DFT results

Calculations on FeCo3Ag (Cmcm) with GGA-PBEsol yield a density of 9.541 g/cm³, a mean distance to the nearest neighbour of 2.470 Å, a lattice constant a of 3.702 Å, a lattice constant b of 17.32 Å, a lattice constant c of 3.696 Å and a mean distance from the Co site to its 12 nearest neighbours of 2.545 Å.